Simulation summary

Q: What does r²SCAN give for cubic Ag1 Nb1 [Pm-3m]?
A: The ΔE_mix vs. Im-3m Nb and Im-3m Ag is 550.2 meV atom⁻¹.